DFT results

wurtzite AlN co-doped with B (4.17% of cation sites) and Gd (4.17% of cation sites), unstressed, one Al₄₄B₂Gd₂N₄₈ SQS, uniform polarity inversion across the flat-layer hexagonal state by DFT (PBEsol) → spontaneous polarization P_s (half the switched charge along c) 133.2 μC cm⁻²